{"formula": "PtPdSi", "sg": "Pm", "case": "substitutional Ga impurity at the Pt site (Ga_Pt) (site 1 of 3), 1 in 12", "xc": "LDA", "remark": "doubtful: it includes the strain energy of another functional's geometry", "energy of substitution [eV]": 1.9}
{"formula": "2H-WSe2", "case": "substitutional Sn impurity at the Se site (Sn_Se), 1 in 16", "xc": "rVV10", "energy of substitution [eV]": 2.8}
{"formula": "Y3ZrAs4", "sg": "Cmmm", "case": "Zn substituting for As (next to 4 Y and 2 Zr), 1 in 16", "xc": "HSE", "energy of substitution [eV]": 3.2}
{"formula": "RbLaTl2I6", "sg": "R3", "case": "substitutional Cd impurity at the Tl site (Cd_Tl) (site 1 of 2), 1 in 6", "xc": "GGA-PBEsol", "energy of substitution [eV]": 1.3}
{"formula": "rock-salt ZnO", "sg": "Fm-3m", "case": "substitutional Ag impurity at the Zn site (Ag_Zn), 1 in 16", "xc": "r²SCAN+rVV10", "energy of substitution [eV]": 3.7}
{"formula": "Pb7SnS8", "sg": "P4/mmm", "case": "substitutional P impurity at the S site (P_S) (site 3 of 4), 1 in 16", "xc": "r²SCAN+rVV10", "remark": "doubtful", "energy of substitution [eV]": 1.9}
{"formula": "Hf3Se", "sg": "Cmcm", "case": "substitutional Sn impurity at the Hf site (Sn_Hf) (15-fold site), 1 in 18", "xc": "HSE", "remark": "doubtful", "energy of substitution [eV]": 0.9}
{"formula": "ilmenite-type LiNbO3", "sg": "R-3", "case": "substitutional In impurity at the Nb site (In_Nb), 1 in 8", "xc": "HSE", "energy of substitution [eV]": 9.9}